- orthorhombic La3Y2Au3 (Immm): DFT-r2SCAN compression modulus 58 GPa
- beta-SeO2: r²SCAN+rVV10 modulus of rigidity (G) 17.7 GPa, elastic modulus (E) 44.6 GPa, ν 0.26, crystallographic density Dx 4.41 g/cm^3, incompressibility K 26.4 GPa, Ranganathan–Ostoja-Starzewski anisotropy index 2.8 [experimental value: SeO2 (selenolite, tetragonal, P42/mbc): density 4.161 g/cm³ (299 K, X-ray diffraction)]